Simulation summary

When rhombohedral SrLaCu2O6 [R32, #155] is calculated with r²SCAN, the volume is 11.2 A^3/atom.
We ran DD-r2SCANH with spin-orbit coupling on cubic SrLu2O4 [Fd-3m, #227] and found that its DD-r2SCANH minimum direct gap minus fundamental gap is 0.26 eV.